Computed values

## clean Pt(111) single-crystal surface, ordered monolayer of the thiol C11H24S (R-SH → RS* + ½ H2, R = undecyl), coverage 3.75 molecules nm⁻², 1 per surface cell
rev-vdW-DF2 results
remark: this kind of calculation missed its lab check; such tilts were far too large
tail tilt angle θ from the surface normal: 48 deg